First-principles data

zinc-blende cadmium telluride, substitutional silver on the cadmium site complexed with substitutional chlorine on the tellurium site, charge 0, atom: Te with 1 Ag at 2.71 Å and 3 Cd at 2.80 to 2.82 Å, 2.7 Å from the defect
functional: r2SCAN
Bader charge of Te (ground state): -0.53 e
change in the Bader charge of Te (from the perfect crystal): 0.07 e

diamond cubic silicon, substitutional tin complexed with substitutional tellurium, charge +1, spin 1/2, about C3v symmetry, nucleus: Si with 4 Si at 2.35 to 2.36 Å, 5.76 Å from the atom with the most spin, mean of 6 alike
functional: HSE06
remark: probably depends on the cell's size
net spin on the atom (in its Voronoi cell): 0.006 electrons
net s spin on the atom (in its PAW sphere): 0.002 electrons
net p spin on the atom (in its PAW sphere): 0.001 electrons

a-SiBCN containing 8 at.% H (Si$_{28}$B$_{24}$N$_{54}$C$_8$H$_{10}$ cell), reaction Si-C + CH3OH → Si-OCH3 + H-C of one molecule with one Si-C bond, mean value for 3 representative bonds
functional: r2SCAN on r2SCAN+rVV10 geometries
remark: barely checked against measurements; the glass is a bond-switching model; this glass's gap and easiest reactions may be those of defects; probably about 0.2 eV too low, to judge by coupled cluster on molecules; many such bonds gave no path; at some sites the attacked bond doesn't fully break; at some sites it includes the molecule's move from another atom, where it may react more easily
activation barrier (from the molecule's lowest state beside the bond): 4.24 eV

fluorinated wurtzite ZnO(10-10), with 11.9 F per nm², ligand transfer F* + BF2Cl → Cl* + BF3, which hands Cl to a top Zn atom (originally bonded to 4 F and 1 O), 1.34 nm² cell
functional: ωB97M-V//r2SCAN+rVV10
remark: r2SCAN+rVV10 missed its lab check on barriers; no saddle was found; the barrier from the intact adsorbed state is unknown; the surface is metastable, as it has a lower form
overall barrier (largest rise from any state to a later one, desorption included): 0.86 eV

amorphous In-Ga-O with In:Ga = 3:1, random O atom, defect-free
functional: r2SCAN with a full core hole
remark: such values missed their lab check; a learned potential made the glass
centroid of the O K-edge absorption (over 528 to 548 eV, with 1 eV broadening, calibrated to ZnO's measured peak, mean over the 11 sites where it's bonded to 4 In): 538.25 eV
centroid of the O K-edge absorption (over 528 to 548 eV, with 1 eV broadening, calibrated to ZnO's measured peak, mean over the 8 sites where it's bonded to 1 In and 2 Ga): 538.63 eV

O vacancy with added SH near the a-SiO$_2$/a-InGaZnO$_4$ interface, 1.3 Å into the a-InGaZnO$_4$ from interface 1
functional: HISS
remark: one site in one model; a metastable level in HSE06; the passivant doesn't stay bonded at the defect; includes a wider rearrangement of the stack; an unsure charge correction; the same calculation in HSE06 missed its lab check
transition level above valence band of amorphous InGaZnO4 (+4/+3): 1.30 eV

otherwise H-covered 3C-SiC(001)-2×1, reaction N2(g) → N2* (addition to dangling bonds; one N atom bonds to each site) at the two atoms of one dimer (bare Si and bare Si), 1.52 nm² supercell
functional: RPBE//r2SCAN+rVV10
remark: not checked against measurements
reaction energy (from the separated reactants to the product): 0.90 eV

GaAl$_3$P$_4$ in P-43m, substitutional boron on the aluminum site, atomically ordered alloy, growth limit most favourable to defect formation, boron and aluminum chemical potentials of -0.26 and -0.79 eV, respectively, measured from the elements
functional: r2SCAN with HSE06 band edges
remark: not checked against measurements
formation energy with Fermi level at valence band top (charge +2): 2.00 eV
formation energy with Fermi level at valence band top (charge 0): 1.38 eV
formation energy with Fermi level in mid gap: 1.38 eV

bare (001) surface of monoclinic HfO$_2$, C atom (bonded to H and 2 C, and to Hf of the surface; one of 2 alike) of intact adsorbed Ru(EtCp)2, surface concentration Γ = 0.95 nm⁻²
functional: r2SCAN ΔSCF on r2SCAN+rVV10 geometries
remark: not checked against measurements; the surface is metastable, as it has a lower form; partly dissociated, with a bond stretched by over 18%; a bond of the surface opens
core-level C 1s binding-energy shift (relative to C bonded to H, 2 C and Ru in gaseous Ru(EtCp)2, a mean over 2 such atoms): -0.02 eV
initial-state part of the C 1s shift (relative to C bonded to H, 2 C and Ru in gaseous Ru(EtCp)2, a mean over 2 such atoms): 1.11 eV
final-state (screening) part of the C 1s shift (relative to C bonded to H, 2 C and Ru in gaseous Ru(EtCp)2, a mean over 2 such atoms): -1.13 eV

diamond(100)-(2×1), with one H on each dimer atom, after replacing 1.0 H per nm² by F, removal of one surface atom as CF(g), 1.01 nm² supercell
functional: HSE06//r2SCAN+rVV10
remark: not checked against measurements; an upper bound
removal energy (at the easiest site found, with any ligands taken from the surface): 9.43 eV

amorphous In-Zn oxide (In:Zn = 1:3), Zn atom (with a share of the trapped electrons; neighbours O at 1.91, 1.99 and 1.99 Å; nearest metal In at 2.62 Å; 4.74 Å from the defect) at interstitial H (charge -1; as a hydroxyl; nearest metals Zn at 2.3 Å, Zn at 2.5 Å, Zn at 2.7 Å, In at 2.7 Å and In at 2.7 Å)
functional: LAK on r2SCAN geometries
remark: such values missed their lab check; a learned potential made the glass; it may ionize in a larger cell; metals trap two of the electrons, and in HSE06 such forms are almost never as stable as charge +1; the sign means little, as η is near 1
quadrupole coupling C_Q of ⁶⁷Zn: 20.5 MHz
field-gradient asymmetry η: 0.89

protonolysis reaction Nb(CH$_3$)$_3$Cl$_2$(g) + CH$_3$OH(g) → Nb(CH$_3$O)(CH$_3$)$_2$Cl$_2$(g) + CH$_4$(g)
functional: ωB97M-V//ωB97X-D3(BJ)
remark: this method missed its lab check on transition metals' reaction enthalpies
reaction enthalpy at 298 K: -168.9 kJ/mol
Gibbs energy of reaction at 100 °C and 1 bar: -161.3 kJ/mol
Gibbs energy of reaction at 200 °C and 1 bar: -159.1 kJ/mol
Gibbs energy of reaction at 300 °C and 1 bar: -156.9 kJ/mol
Gibbs energy of reaction at 400 °C and 1 bar: -154.6 kJ/mol

gaseous SiF3(NHtBu), name: (tert-butylamino)trifluorosilane
functional: CCSD(T)//ωB97X-D3(BJ)
remark: not checked against measurements
vertical ionization energy: 9.94 eV
adiabatic ionization energy: 9.30 eV

interstitially incorporated H close to where the Al$_2$O$_3$ film meets the 4H-SiC(0001) substrate, Al$_2$O$_3$/4H-SiC interface 2 (C face, (000-1)), 5.1 Å into the 4H-SiC, bonded to 1 C and 1 Si for q = +1, to 3 Si for q = -1
functional: HISS
remark: one site in one model; a metastable level in HSE06; the same calculation in HSE06 missed its lab check
transition level above valence band of 4H-SiC (+1/0): 2.63 eV
transition level above valence band of 4H-SiC (0/-1): 1.61 eV

perovskite superlattice with SrTiO$_3$ and SrHfO$_3$ layered parallel to the (110) plane, 3 cation planes alternating with 1, P21 cell under zero external stress
functional: r2SCAN+rVV10
remark: not checked against measurements
largest displacement of O from its ideal site: 0.40 Å

Ta$_2$O$_5$ in the amorphous state, one Kr atom, deepest energy well in a single cell, centered 2.58 Å from the closest atom of the undisturbed matrix, with a closest contact of 2.81 Å between Kr and O
functional: r2SCAN on r2SCAN+rVV10 geometries
remark: not checked against measurements; a learned potential made the glass
solution energy (from the free gas, negative if bound): 0.87 eV

one oxygen atom introduced into the amorphous Ru$_{72}$B$_{28}$ structure, mean over sampled cells, zero-point vibrations neglected
functional: r2SCAN
remark: not checked against measurements; a most stable site has a host atom moved to another place, and a lower one may have been missed; an unconverged hop may be higher; leaves out a cell with no converged saddle; for H in metallic glasses such barriers are mostly above the measured ones; a learned potential made the glass
activation energy of diffusion: 1.74 eV

amorphous In-Zn-O with In:Zn = 1:2, O atom (bonded to 2 In and 2 Zn; 2.92 Å from the defect) at an O vacancy holding one H (charge -1; as H on metal; the missing O was bonded to 3 Zn; nearest metals Zn at 1.7 Å, Zn at 1.7 Å, Zn at 2.8 Å, Zn at 3.1 Å and In at 3.1 Å)
functional: LAK on r2SCAN geometries
remark: such values missed their lab check; a learned potential made the glass; it may ionize in a larger cell; metals trap two of the electrons, and in HSE06 such forms are almost never as stable as charge +1; includes a lasting rearrangement of the glass
quadrupole coupling C_Q of ¹⁷O: -1.86 MHz

hydroxylated monoclinic ZrO2(-111), with 4.5 bridging OH per nm², Cl atom (bonded to Si, and to Zr of the surface; one of 2 alike) of intact adsorbed SiHCl3, coverage 0.75 per nm²
functional: r2SCAN+rVV10
remark: at best metastable, as a reacted form is lower; a bond of the surface opens
bond length Cl-Si: 2.37 Å
bond length Cl-Zr (to the surface): 2.65 Å
height above the adsorbate-free surface's top heavy atom: 1.4 Å

zinc-blende ZnS, substitutional tantalum on the zinc site
functional: HSE06
emission width at 300 K (electron capture at charge +2): 0.34 eV

uncharged aqueous species [CoBr$_2$(H$_2$O)$_4$], quartet state, octahedral geometry
functional: ωB97M-V/SMD//B3LYP-D4 with no outer waters
lowest Wiberg bond order from Co to Br: 0.24
highest Wiberg bond order from Co to Br: 0.25
Wiberg bond order from Co to water: 0.15

H interstitial in an amorphous In-Ge mixed oxide (In:Ge = 5:1 by moles of metal), average over samples, Fermi energy at the conduction band bottom, with respect to ½H$_2$
functional: HSE06 (relaxed in HSE06)
remark: a learned potential made the glass; not checked against measurements
formation energy at the most stable site (charge +1): -1.38 eV
formation energy at the most stable site (charge -1, counting only the hydride at -1): 1.00 eV

NbB$_2$ (niobium diboride) in P6/mmm, vacancy-assisted manganese migration, occupying the Nb lattice site, associated with a missing Nb atom
functional: PBEsol on r2SCAN geometries
remark: not checked against measurements
solute-vacancy binding energy (positive if they attract): -0.01 eV

the reaction Ir(MeCp)(chd)* → Ir(chd)* + (MeCp)* on Ir(211), chd: 1,3-cyclohexadiene
functional: harmonic transition-state theory on r2SCAN+rVV10//rev-vdW-DF2
remark: the same calculation in rev-vdW-DF2 missed its lab check on barriers; an adsorbate's ring lies on the surface, and has nearly left its metal
log10 of the forward rate constant in s⁻¹ (200 °C): 3.7
log10 of the forward rate constant in s⁻¹ (300 °C): 5.3
log10 of the forward rate constant in s⁻¹ (400 °C): 6.5

BaTiO$_3$ (perovskite, 8 f.u. cell, 2 La in place of Ba, 2 Sc in place of Ti), one quasirandom supercell, relaxed to zero stress, Cm, pseudocubic axes chosen so that a ≤ b ≤ c
functional: PBEsol
remark: the same calculation in r2SCAN+rVV10 missed its lab check; the cell is polar, so this may be a frozen ferroelectric's response
soft-mode frequency along a: 82 cm-1
soft-mode frequency along b: 82 cm-1
soft-mode frequency along c: 64 cm-1
soft-mode share of the ionic permittivity along a: 0.11
soft-mode share of the ionic permittivity along b: 0.11
soft-mode share of the ionic permittivity along c: 0.29

cleavage of SiH$_2$Cl$_2$* into SiH$_2$Cl* and Cl* on the (100) face of Co/Si-terminated CoSi predosed with 3.2 Me-amd per square nanometre, 1.56 nm² cell, Me-amd: N,N'-dimethylacetamidinate
functional: harmonic transition-state theory on optB88-vdW//rev-vdW-DF2
remark: the same calculation in rev-vdW-DF2 missed its lab check on clean surfaces' barriers; the layer rearranges into a lower form than its reference; the layer has a lower arrangement that the search missed
log10 of the backward rate constant in s⁻¹ (300 °C, per site at unit coverages): 0.8

periclase (magnesium oxide), substitutional nitrogen on the oxygen site complexed with substitutional sodium on the magnesium site, charge 0, spin 1, about C2v symmetry, nucleus: Mg with 5 O at 2.02 to 2.12 Å and 1 N at 2.22 Å, 2.22 Å from the atom with the most spin, mean of 4 alike
functional: HSE06
remark: the isotropic part lacks core polarization
principal ²⁵Mg hyperfine value (smallest in size): 0.76 MHz
principal ²⁵Mg hyperfine value (middle in size): 2.26 MHz
principal ²⁵Mg hyperfine value (largest in size): 2.26 MHz

CaF$_2$ (calcium fluoride) in Fm-3m, substitutional lanthanum on the calcium site, spin state with total moment 1 μB for defect charge 0 and 0 μB for defect charge -1, metastable form of the defect at charge -1
functional: HISS
remark: a lower electronic state was found; such barriers missed their lab check, and real ones can be far lower
classical capture barrier from the configuration-coordinate curves (electron capture at charge 0): 0.28 eV
Marcus capture barrier (electron capture at charge 0): 0.27 eV

ZrB$_2$ (zirconium diboride) in P6/mmm, substitutional germanium on the boron site, chemical-potential range limited by precipitation of the pure elements or by vacancies forming spontaneously, without other compounds as competing phases
functional: RPBE on r2SCAN geometries
remark: not checked against measurements; may not be converged with the cell's size
solution energy (Zr-rich, Ge from bulk Ge): 1.79 eV
solution energy (B-rich, Ge from bulk Ge): 3.28 eV

amorphous Al2O3 on amorphous InGaZnO4, O atom (bonded to 1 Ga at 1.99 Å, 2 Zn at 2.03 to 2.04 Å and 1 Sn at 2.17 Å; bonded to the added Sn; 2.4 Å into the amorphous InGaZnO4 from the interface) at Sn on Ga's site with added H (charge +2; 2.0 Å into the amorphous InGaZnO4 from the interface) in a stack
functional: HSE06 ΔSCF
remark: atoms' shifts narrowly missed their lab check; one small model of the interface; includes a wider rearrangement of the stack
core-level O 1s binding-energy shift (relative to the mean line inside the amorphous InGaZnO4 without the defect): 0.56 eV

amorphous In-Ga-Zn oxide (In:Ga:Zn = 1:4:1), O atom (bonded to 2 Ga and 1 Zn; 3.99 Å from the defect) at an O vacancy with one H 2.6 Å away (charge -1; as H on metal; the missing O was bonded to 1 In and 2 Ga; the metals nearest to the vacant site are Ga at 1.4 Å, In at 1.9 Å, Ga at 2.1 Å, Zn at 3.1 Å and Ga at 3.4 Å)
functional: r2SCAN
remark: not checked against measurements; a learned potential made the glass; metals trap two of the electrons, and in HSE06 such forms are almost never as stable as charge +1; without the cell's charged background, about 0.2 eV higher per unit of positive charge; with the core hole its sign may differ
initial-state O 1s binding-energy shift (relative to its element's mean in the defect-free film): -0.03 eV
initial-state O 1s binding-energy shift (relative to the same atom without the defect): -0.07 eV

O vacancy with one H inside, in amorphous GaZnO (cation ratio Ga:Zn = 2:1), mean of the values at the individual sites
functional: HSE06 (relaxed in HSE06) + transition-state theory with r2SCAN prefactors
remark: a learned potential made the glass; not checked against measurements
log10 of the lowest-barrier hop's rate per second (charge +1, H moves among the metals, at 100 °C): -12.1
log10 of the lowest-barrier hop's rate per second (charge +1, H moves among the metals, at 400 °C): -0.8